Calculated properties

Formula, System, Method, E_strain [meV atom⁻¹], Applied uniaxial stress (σ > 0 for tension) [GPa]
beta-GaN, +3% uniaxial deformation along [111], LDA, 11.55, 10.97